DFT results

## fluorinated (0001)-oriented alpha-phase Al2O3, fluorine areal density 15.3×10¹⁴ cm⁻², ligand transfer F* + NbCl5 → Cl* + NbFCl4, which hands Cl to a top Al atom (originally bonded to 3 O and 3 F), simulation cell with a 1.37 nm² cross-section parallel to the surface
ωB97M-V//r2SCAN+rVV10 results
remark: not checked against measurements; a surface atom is also pulled from its site; the product has a lower form
reaction energy from the separated reactants to the separated products: 2.46 eV

## Si(111), with one F on each top Si atom, etch step (*Si)3Si• + SF6(g) → (*Si)3SiF + SF5(g) (the dangling bond taking F from SF6), 1.15 nm² cell
transition-state theory on rev-vdW-DF2//r2SCAN+rVV10 results
remark: r2SCAN+rVV10 missed its lab check on barriers; semilocal DFT tends to lower or remove radicals' barriers
log10 of the reaction rate per free site (s⁻¹) from the gas at 1 Torr and 25 °C: 3.3
log10 of the reaction rate per free site (s⁻¹) from the gas at 1 Torr and 250 °C: 3.4
log10 of the reaction rate per free site (s⁻¹) from the gas at 1 Torr and 600 °C: 3.8
log10 of the rate constant (s⁻¹) from the adsorbed state at 25 °C: 11.5

## Al at the [001] Σ13 (510) symmetric tilt grain boundary in bcc Mo, solute coverage of one atom per 0.76 nm²
PBEsol results
remark: only its sign in r2SCAN was checked against measurements
Δ(2γ_int) per solute atom in the Rice-Wang model, solute in the as-cleaved position (negative = embrittling): -0.96 eV

## an isolated pair of neutral Ca and Sb atoms, lowest electronic state found, relative to the separate atoms
scalar-relativistic LDA results
remark: not checked against measurements
two-body interaction energy at 1.2 Å separation: 77.45 eV
two-body interaction energy at 1.3 Å separation: 52.38 eV
two-body interaction energy at 1.4 Å separation: 35.03 eV
two-body interaction energy at 1.5 Å separation: 23.41 eV
two-body interaction energy at 1.6 Å separation: 15.62 eV
two-body interaction energy at 1.8 Å separation: 6.605 eV

## β-trisilicon tetranitride, oxygen-for-nitrogen substitution, on N bonded to 3 Si at 1.73 Å on average, magnetization 0 μB per cell at charge +1 and 1 μB per cell at charge 0
HSE06 results
remark: one charge is never the lowest (negative U); one vibration describes it poorly; from an extrapolated curve; such values missed their lab check
Huang–Rhys factor on the q = 0 potential energy surface, starting from the q = +1 structure: 63

## tetragonal (P42/nmc) HfO2 with Mn on 9.38% of the cation sites and compensating vacancies on 4.69% of the O sites, stress-free, one quasi-random Hf29Mn3O61 cell
HSE06 results
remark: not checked against measurements; the tetragonal cell is distorted, and is tetragonal only on average
ε∞ (mean): 4.36

## Ta (elemental tantalum) [Im-3m], isolated [110] nanowire with a diameter of 1.09 nm, made, 24 atoms per unit cell
RPBE on rescaled r2SCAN geometries results
remark: functionals differ widely on its moments
density of states at the Fermi level: 1.33 states/(eV atom)

## CH2CNHCH2/Ni(111)
rev-vdW-DF2 results
shortest C-Ni distance (adsorbate C, surface Ni): 1.88 Å
shortest N-Ni distance (adsorbate N, surface Ni): 2.00 Å
longest C-H bond length in the adsorbate: 1.10 Å
r(C–C) within the adsorbate: 1.42 Å
longest C-N bond length in the adsorbate: 1.46 Å
nitrogen–hydrogen bond length in the adsorbate: 1.03 Å

## Ti6Ge5 [Ibam], r2SCAN cell and atomic positions, with b > a > c
PBEsol + Boltzmann transport with a constant mean free path results
remark: the same calculation in r2SCAN missed its lab check; the mean Hall coefficient's sign depends on the scattering that is assumed; so anisotropic that a polycrystal's value can lie far from the mean
initial slope dρ_H/dB of the ordinary Hall resistivity for B ∥ a at 295 K (negative if electron-like): 2.79 ×10⁻¹⁰ m³/C
low-field ordinary Hall constant at 295 K for a field applied along the b direction (positive if hole-like): -1.32 ×10⁻¹⁰ m³/C
ordinary Hall coefficient R0 in the low-field limit (T = 295 K, H ∥ c, negative for electrons): -3.99 ×10⁻¹⁰ m³/C
directional mean of the ordinary Hall coefficient for ωcτ ≪ 1 at 295 K (RH < 0 for electrons): -0.841 ×10⁻¹⁰ m³/C

## gas-phase ion-pair formation e⁻ + MgH(NHMe) → MgH⁻ + NHMe⁺ (rearranged) + e⁻
ωB97M-V//ωB97X-D3(BJ) results
remark: not checked against measurements
0 K thermochemical limit for the reaction: 8.35 eV

## OH-terminated α-cristobalite SiO2(101) bearing 4.9 single Si–OH groups per square nanometer, surface O atom (bonded to Si, and to B of the adsorbate; 0.3 Å below the adsorbate-free surface's top heavy atom) beside the adsorbed product of the step O-H* + BCl3 → O-BCl2* + HCl, surface coverage 0.61 nm⁻²
r2SCAN ΔSCF on r2SCAN+rVV10 geometries results
remark: its lab check passed, but had no case like this; the product may have lower forms
EB(O 1s) (adsorbate-free surface E_vac = 0, calibrated to one experimental line): 538.67 eV
ΔBE(O 1s) vs. the substrate peak: 0.70 eV
initial-state contribution to the O 1s core-level shift relative to the substrate peak: 0.70 eV
relaxation contribution to the O 1s chemical shift with respect to the substrate peak: 0.00 eV

## hexagonal gallium mononitride, tantalum-for-gallium substitution, most stable geometry for each charge state
HSE06 results
remark: not checked against measurements
lowest of the three principal elastic dipole components, charge +2, Fermi level pinned to the VBM (positive = lattice dilation): 3.1 eV
intermediate principal value of the elastic dipole tensor (positive = expansive) for charge state +2, Fermi level at the VBM: 11.0 eV
P1 in the +2 charge state for EF = Ev (elastic dipole principal values ordered P1 ≥ P2 ≥ P3, positive for dilatation of the crystal): 11.0 eV

## antipolar o-HfO2 (001) film (Pbca, freestanding, 6 cation layers thick), orientation referred to a 10.0 Å × 5.2 Å × 5.0 Å cell, in-plane strain εxx = εyy = +3%, uncovered faces
one-shot HSE06 on r2SCAN+rVV10 orbitals and geometries results
remark: not checked against measurements; the k-mesh can miss a band edge
mean ionization potential (IP) of the top and bottom surfaces: 8.86 eV
depth of the conduction band minimum below the vacuum level, averaged over both faces: 3.21 eV
computed bandgap (counting any surface states): 5.65 eV

## non-crystalline InGaZnO4, Ga atom (bonded to 4 O; 3.23 Å from the defect) at interstitial H (charge -1; as H on metal; nearest metals In at 1.8 Å, Zn at 2.0 Å, Ga at 2.9 Å, Ga at 3.0 Å and Ga at 3.2 Å)
HSE06 on r2SCAN geometries results
remark: such values missed their lab check; a learned potential made the glass; usually not the lowest form at this charge; includes a lasting rearrangement of the glass
quadrupole interaction constant C_Q of the ⁷¹Ga nucleus: 15.1 MHz

## NiAl (nickel monoaluminide) [Pm-3m], one Ar atom captured by the Al monovacancy
PBEsol on rescaled r2SCAN geometries results
remark: not checked against measurements; the small cell strains the interstitial, raising its energy; the lone vacancy reconstructs, with one Ni atom moved from its own site to a site of Al
log10 of the vacancy-to-host-atom ratio at which half of the argon is trapped at 100 °C: -69.8
log10 of the vacancy-to-host-atom ratio at which half of the argon is trapped at 400 °C: -38.2
log10 of the vacancy-to-host-atom ratio at which half of the argon is trapped at 800 °C: -23.5

## antipolar Pbca phase of Hf0.5Zr0.5O2 with Ga substituted on 12.5% of the cation sites and 3.12% of the O sites vacant for charge compensation, cell and ions relaxed to zero stress, single Hf14Zr14Ga4O62 SQS cell
r2SCAN results
remark: not checked against measurements
computed bandgap (counting any defect levels): 4.35 eV

## (123) twin in C54-type TiSi2, with a the shortest axis and c the longest
r2SCAN results
remark: not checked against measurements; a lower structure may exist
γGB: 1.538 J m⁻²
ΔV/A: 0.35 Å

## dissociation of adsorbed CCHC into CCC* and H* on Al-terminated Al3Ta(110)
rev-vdW-DF2 results
remark: not checked against measurements
reaction energy with each species adsorbed separately: 0.07 eV

## N-for-O substitution in amorphous In-Zn oxide with 2 In to every 1 Zn, -1 charge state, nitride N coordinated by one Zn (1.96 Å) and three In (2.13, 2.15, 2.25 Å)
r2SCAN results
remark: a learned potential made the glass; in a larger cell the conduction band may take its electrons
highest harmonic LVM wavenumber of the defect in a rigid host: 586 1/cm
Bader charge q_Bader of that N: -1.53 e

## NbSi2 (niobium disilicide) [P6_222], paired Nb and Si vacancies
r2SCAN results
remark: not checked against measurements; a lower path may exist
activation volume of migration along the c axis: -2.7 Å3
Vineyard attempt frequency along c: 290 THz
unstable-mode frequency (magnitude) at the saddle point for diffusion along [001]: 3.4 THz

## Ru (elemental ruthenium) [P6_3/mmc], under uniaxial strain perpendicular to (0001), in-plane lattice parameters fixed
r2SCAN results
smallest Christoffel matrix eigenvalue ρv² over all directions at 6% tensile strain: 132.1 GPa

## amorphous indium-gallium oxide (1:5 In:Ga), Ga atom (neighbours O at 1.88, 1.90, 1.97, 1.98 and 2.04 Å; nearest metal Ga at 2.89 Å; 2.86 Å from the defect) at interstitial H (charge 0; as H on metal; nearest metals Ga at 2.2 Å, Ga at 2.9 Å, In at 3.1 Å, Ga at 3.3 Å and Ga at 3.3 Å)
HSE06 on r2SCAN geometries results
remark: a learned potential made the glass; the structure isn't a minimum in HSE06; this form is never the stable one in HSE06
s-orbital spin population in the atom's PAW sphere: -0.001 electrons
atomic p spin population (PAW sphere): -0.001 electrons
d-orbital spin population in the atom's PAW sphere: 0.000 electrons

## Mo(N(CH3)2)/Mo5Si3(110) (Si-terminated)
rev-vdW-DF2 results
remark: this method missed its lab check
ΔE_form (ref. Mo(s), CH4(g), NH3(g), H2(g)): 1.81 eV

## slab model of the orthorhombic Pca21 ZrO2 (010) surface (free-standing, 2 cation layers), polar along c, both faces bare
one-shot HSE06 on r2SCAN+rVV10 orbitals and geometries results
remark: not checked against measurements; the film left that phase as it relaxed, and what it became depends on the search; the k-mesh can miss a band edge
mean ionization potential (IP) of the top and bottom surfaces: 8.23 eV
depth of the conduction band minimum below the vacuum level, averaged over both faces: 2.59 eV
computed bandgap (counting any surface states): 5.64 eV

## an O vacancy in amorphous In-Ga-Zn oxide (In:Ga:Zn = 1:1:4), mean over 3 sites with 1 Ga + 2 Zn around the O site
HSE06 results
remark: a learned potential made the glass; probably too shallow; leaves out levels buried in the valence band; some of its traps are shallow in r2SCAN, and may ionise in a larger cell
ε_def − E_CBM (occupied Kohn-Sham level), q = 0: -1.82 eV

## transition state of the gas-phase reaction Hf(CH3)2Cp2 + SiCl(OSiH3)3 → Hf(CH3)Cp2Cl + Si(CH3)(OSiH3)3, singlet path; second reactant: a molecular model of a chloride; surface modeled: silica
ωB97X-D3(BJ) results
d(Hf–C) of the breaking bond: 2.44 Å
order of the breaking hafnium-carbon bond from Mayer analysis: 0.65
d(Si–Cl) of the breaking bond: 2.21 Å
order of the breaking silicon-chlorine bond from Mayer analysis: 0.87
d(Hf–Cl) of the forming bond: 4.13 Å
BO_Mayer(Hf–Cl) of the forming bond: 0.08

## amorphous Al2SiO5, one H2 molecule, at one cell's bottleneck, in a ring of 5 Al, 1 Si and 6 O atoms, centred 1.75 Å from the nearest atom of the undisturbed glass, closest contact H to O 1.90 Å
PBE0-D3(BJ) on r2SCAN+rVV10 geometries results
remark: not checked against measurements; a learned potential made the glass
Ea for permeation (highest transition state on the easiest route through the glass vs. the free gas): 1.28 eV

## Hf0.5Zr0.5O2:La (Pca2₁, 6.25% cation-site substitution, 1.56% of O sites vacant for charge balance), (001) thin film under -2% biaxial strain, one quasirandom Hf15Zr15La2O63 supercell
r2SCAN+rVV10 results
remark: not checked against measurements
lattice constant a: 5.176 Å
lattice constant b: 4.965 Å
cell parameter c: 5.180 Å

## bond scission of adsorbed CH3CH2NHCH3 that gives CH3CHNHCH3* and H* on rhodium (111)
harmonic transition-state theory on RPBE//rev-vdW-DF2 results
log10(k1/s⁻¹), forward step, T = 200 °C: 5.9
log10(k1/s⁻¹), forward step, T = 300 °C: 7.1
log10(k1/s⁻¹), forward step, T = 400 °C: 8.0
log10 of the reverse rate coefficient in s⁻¹ per surface site at 300 °C, for unit coverages of the reacting species: 6.1
log10 of the reaction probability per incident gas molecule at 300 °C: -8.5

## gas-phase dissociative ionization e⁻ + GeCl2(NMe3) → GeCl(NMe3) + Cl⁺ + 2 e⁻
B2GP-PLYP-D3(BJ)//ωB97X-D3(BJ) results
remark: not checked against measurements
0 K thermochemical limit for the reaction: 17.03 eV

## gaseous Mo(NtBu)Me2⁻, doublet, anion of: (tert-butylimido)dimethylmolybdenum
PBE0-D3(BJ)//ωB97X-D3(BJ) results
remark: a ground state's spin is unsure
quartet–doublet electronic energy gap (EQ − ED): -0.05 eV

## formation of the IrHCl2⁺/Cl⁻ ion pair in electron collisions with free IrHCl3 molecules
r2SCAN-D4//ωB97X-D3(BJ) results
remark: not checked against measurements
0 K thermochemical limit for the reaction: 8.44 eV